DFT results

compound  case  theory  remark  result
Pd substituting for Cu at the (211) twin boundary in θ-CuAl2  one solute atom per 0.74 nm²  PBEsol  not checked against measurements  min E_seg vs. substitutional solute in bulk CuAl2 (E_seg < 0: segregation favored) -0.13 eV
Si-O bond cleavage of Si(OH)F2-OH by aqueous HF together with HCl  3 further explicit waters, etchant at 1 mol/L, its parts already together, associative path  ωB97M-V/SMD//B3LYP-D4  this method missed its lab check  Gibbs free energy barrier at 25 °C (largest rise from the reactants or any preceding minimum) 39.7 kJ/mol; log10 k (Eyring, per bond, k in s⁻¹, 25 °C, 1 M preassociated etchant) 5.8